Calculated properties

PBEsol gives Co5Pd2 (No. 12) a longitudinal sound speed in the polycrystalline material of 5.795 km s⁻¹, a transverse elastic wave velocity in the polycrystal of 2.969 km s⁻¹ and a Debye temperature derived from elastic moduli of 435.4 K.
HSE12s predicts that Cd_Zn (site 3 of 5) in Ca2Zn7In (No. 21) (1/21 substitution) has a density of states N(E) averaged over approximately EF ± 0.4 eV of 0.367 states/eV per atom.
HISS gives the (010) surface of Al2NP (Cm) (5.2 Å film) a calculated minimum vertical band gap of 2.106 eV.
r2SCAN+D3(BJ)-ATM+SOC predicts that neutral Vac_La (site 2 of 2) in La3TiPd12 (No. 123) (pure-element reservoirs, 32-atom supercell) (remark: doubtful: it includes the strain energy of another functional's geometry) has a formation energy of 5.1 eV.
vdW-DF-C09 predicts that Ca3MgLa2Pt4 (No. 21) (remark: doubtful: it includes the strain energy of another functional's geometry) has a formation energy referenced to the I4/mmm phases of Mg2LaPt2 and Ca2LaPt2 of 4.835 meV/atom.
SOGGA gives the (100) Cs2AgCuBr6 surface (No. 139) (14.8-Å-thick slab) a valence band maximum below the vacuum level of 6.0 eV.
PBEsol predicts that the (010) KGeF3 surface (No. 11) (11.2-Å-thick slab) has a valence band maximum below the vacuum level of 5.9 eV.
PBEsol predicts that MgZn5Se4Te2 (No. 157) has an E_form of -0.7 eV/atom.